Simulation summary

HSE gives a neutral B interstitial in CaCu2Ge in P63/mmc (32-atom cell, from the pure elements) (remark: doubtful: it includes the strain energy of another functional's geometry) a defect formation energy of 1.70 eV.
MS0 predicts that neutral antisite W on the Ta sublattice (W_Ta) (site 2 of 2) in Ta2W3MoN6 in Cm, No. 8 (36-atom supercell, elemental reference states) (remark: doubtful: it includes the strain energy of another functional's geometry) has a defect formation energy of 2.20 eV.
PET-OMat-S (machine-learned potential) predicts that neutral antisite Co on the Mn sublattice (Co_Mn) (next to 4 Co, 4 Ni and 4 Pt) in Mn3Co2Pt2Ni5 in Pm, No. 6 (24-atom supercell, elemental reference states) has a defect formation energy of 0.38 eV.
optB86b-vdW gives a neutral In vacancy (V_In) (site 2 of 5) in In5AlAs3Sb3 in Pm, No. 6 (24-atom supercell, elemental reference states) (remark: doubtful: it includes the strain energy of another functional's geometry) a defect formation energy of 2.14 eV.
DFT-LDA gives neutral antisite Si on the Ru sublattice (Si_Ru) in MgRuSi4 in Fmmm, No. 69 (24-atom supercell, elemental reference states) (remark: doubtful: it includes the strain energy of another functional's geometry) a defect formation energy of 4.98 eV.
HSE predicts that a neutral Nb vacancy (16-fold site) in NbCo in P63/mmc (36-atom cell, Nb-rich) (remark: doubtful: it includes the strain energy of another functional's geometry) has a defect formation energy of 2.74 eV.
AM05 predicts that a neutral Cr vacancy (Vac_Cr) (14-fold site) in V2Cr3 in I4/mmm, No. 139 (V-rich limit, 25-atom supercell) (remark: doubtful: it includes the strain energy of another functional's geometry) has a defect formation energy of 3.50 eV.
r²SCAN+D3(BJ)-ATM predicts that a neutral O vacancy (V_O) (next to 4 Cd and 2 Zn) in Cd3ZnO4 in Cmmm, No. 65 (32-atom supercell, elemental reference states) (remark: doubtful: it includes the strain energy of another functional's geometry) has a defect formation energy of 3.29 eV.
MACE-MPA-0 (machine-learned potential) gives a neutral La vacancy in LaPt2Zn2 in P4/mmm (30-atom cell, from the pure elements) a defect formation energy of 3.95 eV.
r²SCAN+D3(BJ) gives neutral antisite Ca on the Zn sublattice (Ca_Zn) in CaMg6Zn6 in P6/mmm, No. 191 (39-atom supercell, elemental reference states) a defect formation energy of 1.53 eV.
OFR2 predicts that neutral antisite Co on the Si sublattice (Co_Si) (3-fold site) in Co2Hf3Si4 in C2/m, No. 12 (27-atom supercell, elemental reference states) (remark: doubtful: it includes the strain energy of another functional's geometry) has a defect formation energy of 0.27 eV.
MS0 predicts that a neutral La vacancy (V_La) in LaZrGe in I4/mmm, No. 139 (30-atom supercell, elemental reference states) (remark: doubtful: it includes the strain energy of another functional's geometry) has a defect formation energy of 2.68 eV.
PET-OMat-S+D3(BJ) (machine-learned potential) predicts that a neutral I vacancy (next to 2 Ge) in Cs2GeI4 in I4/mmm (35-atom cell, from the pure elements) has a defect formation energy of 2.11 eV.
HSE predicts that a neutral Hg vacancy (site 3 of 7) in CdHg7S4Se4 in Pm (32-atom cell, from the pure elements) (remark: doubtful: it includes the strain energy of another functional's geometry) has a defect formation energy of 3.09 eV.
r²SCAN gives a neutral O interstitial in Cu2In in Cmcm (36-atom cell, Cu-rich) a defect formation energy of -1.12 eV.
PET-OMat-S (machine-learned potential) gives a neutral Ba vacancy (V_Ba) (10-fold site) in Ba2Cd2Sb3 in C2/m, No. 12 (28-atom supercell, elemental reference states) a defect formation energy of 3.50 eV.
PET-MAD-S 1.6 (machine-learned potential) gives a neutral Si vacancy (Vac_Si) (next to 2 Si, 2 Ti and 2 V) in TiTa2VSi8 in C2, No. 5 (36-atom supercell, elemental reference states) a defect formation energy of -0.30 eV.
MS1 predicts that neutral interstitial As (As_i) in AgNi2AsO6 in R3, No. 146 (40-atom supercell, elemental reference states) (remark: doubtful: it includes the strain energy of another functional's geometry) has a defect formation energy of -1.08 eV.
PET-OMAD-S+D3(BJ) (machine-learned potential) predicts that a neutral Se-on-Sn antisite (site 2 of 3) in Sn3PtS4Se4 in P1 (24-atom cell, from the pure elements) has a defect formation energy of 1.69 eV.
SevenNet-l3i5 (machine-learned potential) predicts that a neutral Na-on-Zn antisite (site 2 of 3) in KNaZn3O4 in Cm (27-atom cell, from the pure elements) has a defect formation energy of 0.69 eV.
GGA-PBEsol predicts that neutral antisite Ga on the Zn sublattice (Ga_Zn) in ZnGa2S2Te2 in P1, No. 1 (35-atom supercell, elemental reference states) has a defect formation energy of 1.13 eV.
DFT-LDA gives a neutral Ge vacancy (V_Ge) (site 4 of 7) in SnSi6Ge7 in Cm, No. 8 (42-atom supercell, elemental reference states) (remark: doubtful: it includes the strain energy of another functional's geometry) a defect formation energy of 2.12 eV.
SevenNet-0 (machine-learned potential) predicts that a neutral Ni vacancy (V_Ni) (next to 12 Ni) in Ni7Sn in Fm-3m, No. 225 (Sn-rich limit, 32-atom supercell) has a defect formation energy of 1.19 eV.
r²SCAN gives a neutral Co vacancy (V_Co) (8-fold site) in Fe5Co2Ni in Pm, No. 6 (32-atom supercell, elemental reference states) a defect formation energy of 2.29 eV.